Computed values

Q: What does rev-vdW-DF2 give for the Si-terminated NiSi2(111) surface with one Si atom at 3.0 Å depth replaced by Pt?
A: The height of Pt relative to the top atomic plane of the clean surface is -2.91 Å, the off-site displacement of Pt is 0.13 Å, the Pt–Si nearest-neighbour distance is 2.54 Å, the Pt–Ni nearest-neighbour distance is 2.57 Å, the atoms-in-molecules (AIM) charge of platinum is -0.88 e and the greatest distance moved by a host atom is 0.44 Å.

Task: estimate the HSE06 on r2SCAN geometries result for an In atom (bonded to 5 O; to 6 O without the defect; 2.33 Å from the defect) at an O vacancy holding one H (charge +1; as H on metal; the missing O was bonded to 1 In, 1 Ga and 2 Zn; nearest metals Ga at 1.9 Å, In at 2.3 Å, Zn at 2.6 Å, Zn at 3.1 Å and In at 3.6 Å) in amorphous InGaZnO4 (remark: such values missed their lab check, which had only other elements; a learned potential made the glass; includes a lasting rearrangement of the glass).
Answer: C_Q(¹¹⁵In) -273 MHz

Q: What does PBEsol on HSE06 geometries give for Zn on Al's site in α-Al2O3 (space group R-3c) (charge +1, spin 1, about C3 symmetry)?
A: The integrated spin density summed over all Al sites is -0.01 electrons, the integrated spin density summed over all O sites is 1.80 electrons and the integrated spin density summed over all Zn sites is 0.21 electrons.

Q: What does r2SCAN+rVV10//rev-vdW-DF2 give for the reaction MoO2Br2(g) + 3/2 HCHO(g) → Mo(s) + 3/2 CO2(g) + 2 HBr(g) + 1/2 H2O(g) (remark: this method missed its lab check, putting depositions too far uphill)?
A: The ΔE_rxn (electronic) is 0.03 eV, the reaction free energy at 200 °C with each gas at 1 bar is -0.81 eV, the reaction free energy at 300 °C with each gas at 1 bar is -0.97 eV and the reaction free energy at 400 °C with each gas at 1 bar is -1.13 eV.

Task: estimate the r2SCAN ΔSCF result for a Ga atom (with a share of the trapped electrons; neighbours O at 1.90, 1.96 and 1.99 Å; nearest metal Ga at 2.49 Å; 1.62 Å from the defect) at an O vacancy (charge 0; the missing O was bonded to 3 Ga; nearest metals Ga at 1.6 Å, Ga at 1.6 Å, Ga at 3.0 Å, Ga at 3.1 Å and Ga at 3.8 Å) in amorphous Ga2O3 (remark: not checked against measurements; a learned potential made the glass).
Answer: Ga 2p core-level shift (CLS) from the mean Ga binding energy in the pristine film -0.08 eV

Q: What does B2GP-PLYP-D3(BJ)//ωB97X-D3(BJ) give for H-atom loss on electron ionization of gaseous C2HF3 (products: C2F3⁺ + H + 2 e⁻) (parent molecule: trifluoroethylene) (remark: this method's mean absolute error is over its lab check's limit; a ground state's spin is unsure)?
A: The 0 K thermochemical limit for the reaction is 14.91 eV.

Q: What does CCSD(T)//ωB97X-D3(BJ) give for gaseous SiHMeCl2 (name: dichloro(methyl)silane) (remark: not checked against measurements; the ion is at best metastable)?
A: The vertical detachment energy of the anion is 2.30 eV.

Q: What does RPBE on rescaled r2SCAN geometries give for an excess nitrogen atom in a-Ta36Si14N50 (in equilibrium with ideal N2(g), most favorable site 50% filled, mean across cells) (remark: not checked against measurements; the glass itself settled at a site, which makes this unsure; a cell of the glass isn't fully settled; a learned potential made the glass)?
A: The log₁₀(p/bar) of the gas at 25 °C is -29.1, the log₁₀(p/bar) of the gas at 100 °C is -21.4 and the log₁₀(p/bar) of the gas at 400 °C is -7.7.

Task: estimate the RPBE//rev-vdW-DF2 result for the loss of one H atom from adsorbed CHNH to the W(110) surface, leaving CNH* and H*.
Answer: Ea from the adsorbed reactant 1.17 eV

Q: What does rev-vdW-DF2 on r2SCAN+rVV10 geometries give for one Ar atom in Nb2O5 (amorphous) (lowest-energy site in one cell, centered 2.73 Å from the nearest atom of the pristine glass, shortest contact Ar–O 2.88 Å) (remark: not checked against measurements; a learned potential made the glass)?
A: The binding energy of the dissolved species in the host (free gas as zero, negative if bound) is 0.19 eV.

Q: What does hybrid DFT (HSE06) give for the carbon–gallium complex (CO–GaSi) in low quartz (silicon(IV) oxide) (charge -1, spin 1, about C1 symmetry, nucleus: O with 2 Si at 1.62 to 1.63 Å, 2.75 Å from the atom with the most spin)?
A: The ¹⁷O HFC principal value Aii (lowest in magnitude) is -0.27 MHz, the ¹⁷O principal hyperfine coupling constant (middle by magnitude) is 0.86 MHz, the oxygen-17 hyperfine interaction tensor eigenvalue farthest from zero is -4.69 MHz and the core correction A1c to the ¹⁷O Fermi-contact hyperfine coupling is 1.51 MHz.

Q: What does HSE06 on r2SCAN geometries give for an O atom (bonded to 1 Ga and 2 Zn; 3.59 Å from the defect) at interstitial H (charge -1; as a hydroxyl; nearest metals Ga at 2.4 Å, Zn at 2.5 Å, Zn at 2.5 Å, Zn at 2.6 Å and Zn at 3.0 Å) in amorphous Ga-Zn mixed oxide with a molar Ga-to-Zn ratio of 1:5 (remark: such values missed their lab check; a learned potential made the glass; it may ionize in a larger cell; metals trap two of the electrons, and in HSE06 such forms are almost never as stable as charge +1; includes a lasting rearrangement of the glass)?
A: The ¹⁷O quadrupolar coupling constant C_Q is 3.35 MHz.

Task: estimate the rev-vdW-DF2//PBE0-D3(BJ) result for the gas-phase reaction AlH2(Me-amd) → AlH(CH3NC(CH2)NCH3) + H2 (Me-amd: N,N'-dimethylacetamidinate) (remark: the same calculation in ωB97M-V missed its lab check).
Answer: enthalpy of reaction at 298 K 142.5 kJ/mol

Task: estimate the PBEsol ΔSCF on r2SCAN+rVV10 geometries result for a surface Ru atom (bonded to 6 Al and 4 Ru, and to Mg of the adsorbate; level with the adsorbate-free surface's top heavy atom; one of 2 alike) beside reacted MgCp2 (split into C5H5Mg (on Al and Ru) and C5H5 (on Ru)) on pristine RuAl (110) facet (adsorbed at a surface density of 1.00 × 10¹⁴ per cm²) (remark: its lab check passed, but had no case like this; other products may be lower).
Answer: ΔBE(Ru 3d5/2) vs. the substrate peak -0.13 eV

Task: estimate the PBEsol (partly with r2SCAN force constants) + T-matrix and Boltzmann transport result for an oxygen-on-arsenic substitution (OAs) in cubic boron monoarsenide (space group #216) (off-centre O configuration, q = +1, n_def = 1 × 10^20 cm^-3, phonon–electron scattering omitted) (remark: the same calculation in r2SCAN missed its lab check on dopants that give free carriers; from a small supercell, whose images affect the defect strongly).
Answer: mean inverse phonon lifetime at 1.5 THz from defect-induced force-constant changes alone 1.9 ns⁻¹, mean inverse phonon lifetime at 2 THz from defect-induced force-constant changes alone 8.3 ns⁻¹, mean inverse phonon lifetime at 3 THz from defect-induced force-constant changes alone 160 ns⁻¹, mean inverse phonon lifetime at 4 THz from defect-induced force-constant changes alone 110 ns⁻¹, mean inverse phonon lifetime at 6 THz from defect-induced force-constant changes alone 82 ns⁻¹ and mean inverse phonon lifetime at 8 THz from defect-induced force-constant changes alone 76 ns⁻¹

Q: What does LAK on r2SCAN geometries give for a Ga atom (neighbours O at 1.80, 1.83 and 1.84 Å; nearest metal Ga at 3.06 Å; 1.93 Å from the defect) with the most spin in its sphere at an O vacancy (charge +1; the missing O was bonded to 2 Ga and 1 Zn; nearest metals Ga at 1.8 Å, Ga at 1.9 Å, Zn at 2.1 Å, Ga at 3.2 Å and In at 3.5 Å) in amorphous In-Ga-Zn-O (In:Ga:Zn = 10:1:1) (remark: a learned potential made the glass; it may ionize in a larger cell; this form is never the stable one in HSE06)?
A: The s contribution to the local spin moment in the PAW sphere is 0.037 electrons, the spin-up minus spin-down p occupancy of the atom's PAW sphere is 0.055 electrons and the nd↑ − nd↓ in the atom's PAW sphere is 0.012 electrons.

Task: estimate the hybrid DFT (HSE06) result for a Si atom (bonded to 3 O at 1.55 to 1.56 Å; 5.0 Å from the defect's centre; 1.7 Å into the amorphous SiO2 from the interface) at an O vacancy with added H (charge +3; 1.2 Å into the amorphous InGaZnO4 from the interface) in a stack of SiO2 on InGaZnO4 (both amorphous) (remark: one small model of the interface; includes a wider rearrangement of the stack; atoms move off their sites; the passivant doesn't stay bonded at the defect).
Answer: ground-state Si partial charge from intrinsic atomic orbitals 1.83 e

Q: What does ωB97M-V//ωB97X-D3(BJ) give for the gas-phase ligand exchange Nb((CH3)3CN)(N(CH3)2)3 + SiH2Cl2 → Nb((CH3)3CN)(N(CH3)2)2Cl + SiH2ClN(CH3)2 (remark: not checked against measurements)?
A: The 298 K activation enthalpy for the singlet channel measured from the separated-reactant asymptote is -6.4 kJ/mol.

Task: estimate the ωB97X-D3(BJ) result for gaseous MgCl(OH)⁺ (doublet, cation of: chloro(hydroxo)magnesium).
Answer: zero-point vibrational energy 0.365 eV

Q: What does LAK on r2SCAN geometries give for an In atom (with a share of the trapped electrons; neighbours O at 2.12, 2.13 and 2.28 Å; nearest metal Zn at 2.59 Å; 2.67 Å from the defect) at interstitial H (charge -1; as a hydroxyl; nearest metals In at 2.6 Å, Zn at 2.6 Å, In at 2.7 Å, Zn at 2.7 Å and In at 2.8 Å) in amorphous In-Ga-Zn oxide (In:Ga:Zn = 5:1:6) (remark: such values missed their lab check, which had only other elements; a learned potential made the glass; the structure isn't a minimum in HSE06; it may ionize in a larger cell; metals trap two of the electrons, and in HSE06 such forms are almost never as stable as charge +1)?
A: The C_Q(¹¹⁵In) is -341 MHz and the electric field gradient asymmetry parameter is 0.74.

Task: estimate the r2SCAN+rVV10//rev-vdW-DF2 result for W17O47 (space group #10) (remark: not checked against measurements; its phonons are doubtful; open d shells are described poorly without a U).
Answer: Gibbs free energy of formation at 200 °C from solid W and O2 gas at 1 bar (harmonic approximation) -1.989 eV/atom, Gibbs free energy of formation at 300 °C from solid W and O2 gas at 1 bar (harmonic approximation) -1.923 eV/atom and Gibbs free energy of formation at 400 °C from solid W and O2 gas at 1 bar (harmonic approximation) -1.857 eV/atom

Q: What does optB88-vdW//rev-vdW-DF2 give for the dissociation of adsorbed CpH into adsorbed Cp and H on Rh(211) (remark: not checked against measurements)?
A: The reaction energy with each species adsorbed separately is -0.23 eV.

Q: What does PBEsol (partly with r2SCAN force constants) + T-matrix and Boltzmann transport give for a hydrogen interstitial defect (H_i) in tetragonal rutile tin(IV) oxide (direction-averaged, q = +1, n_def = 1e20 cm⁻³, carrier-phonon scattering not included) (remark: the same calculation in r2SCAN missed its lab check on dopants that give free carriers; the defect's scattering is probably a little low)?
A: The lattice thermal conductivity (LTC) at T = 200 K is 52.9 W/(m·K), the lattice thermal conductivity (LTC) at T = 400 K is 24.6 W/(m·K) and the lattice thermal conductivity (LTC) at T = 600 K is 15.9 W/(m·K).

Q: What does optB88-vdW//rev-vdW-DF2 give for surface-bound CH3CH2CH2CH on aluminum-terminated θ-CuAl2(001) (remark: the same calculation in rev-vdW-DF2 missed its lab check)?
A: The formation energy ΔEf with respect to gaseous CH4 and H2 is 2.02 eV.